First-principles data

[PBEsol+DMFT] Ni5 Sn1 (C2/m, No. 12): maximum long-time d-shell magnetic moment in the paramagnetic phase = 0.205 μB, maximum instantaneous local moment of a d shell = 1.009 μB, quasiparticle mass enhancement = 1.841
[PBEsol+DMFT] Ni4 Re1 Y1 (F-43m, No. 216), on the lattice of YMnNi4: maximum long-time d-shell magnetic moment in the paramagnetic phase = 0.176 μB, maximum instantaneous local moment of a d shell = 1.057 μB, quasiparticle mass enhancement = 1.406
[PBEsol+DMFT] Al2 Co2 Ga2 Mn1 (Fmm2, No. 42): maximum long-time d-shell magnetic moment in the paramagnetic phase = 1.615 μB, maximum instantaneous local moment of a d shell = 2.389 μB, quasiparticle mass enhancement = 2.869
[PBEsol+DMFT] Ga2 N1 Ti6 (Fm-3m, No. 225): maximum long-time d-shell magnetic moment in the paramagnetic phase = 0.247 μB, maximum instantaneous local moment of a d shell = 1.635 μB, quasiparticle mass enhancement = 1.312
[PBEsol+DMFT] Hf1 O6 V3 (R-3, No. 148): maximum long-time d-shell magnetic moment in the paramagnetic phase = 0.000 μB, maximum instantaneous local moment of a d shell = 1.628 μB
[PBEsol+DMFT] BaCaMnO4 (I4mm), +1% uniaxial strain along [001]: maximum long-time d-shell magnetic moment in the paramagnetic phase = 2.921 μB, maximum instantaneous local moment of a d shell = 3.130 μB
[PBEsol+DMFT] Mo1 S6 Ti1 W1 (P3m1, No. 156): maximum long-time d-shell magnetic moment in the paramagnetic phase = 0.063 μB, maximum instantaneous local moment of a d shell = 1.734 μB, quasiparticle mass enhancement = 1.073
[PBEsol+DMFT] Co2 O8 Ti3 (C2/m, No. 12): maximum long-time d-shell magnetic moment in the paramagnetic phase = 2.857 μB, maximum instantaneous local moment of a d shell = 2.889 μB
[PBEsol+DMFT] Fe3 Ir1 Pt2 Rh2 (Fmmm, No. 69), on the lattice of IrRh2Fe3Co2: maximum long-time d-shell magnetic moment in the paramagnetic phase = 1.893 μB, maximum instantaneous local moment of a d shell = 2.433 μB, quasiparticle mass enhancement = 2.778
[PBEsol+DMFT] LuTi3N4 (P63/mmc): maximum long-time d-shell magnetic moment in the paramagnetic phase = 0.101 μB, maximum instantaneous local moment of a d shell = 1.418 μB, quasiparticle mass enhancement = 1.144
[PBEsol+DMFT] Co1 Ir1 Ru4 (P3m1, No. 156): maximum long-time d-shell magnetic moment in the paramagnetic phase = 0.583 μB, maximum instantaneous local moment of a d shell = 1.600 μB, quasiparticle mass enhancement = 1.495
[PBEsol+DMFT] LaFe2Pb (P63/mmc): maximum long-time d-shell magnetic moment in the paramagnetic phase = 1.480 μB, maximum instantaneous local moment of a d shell = 2.179 μB, quasiparticle mass enhancement = 3.288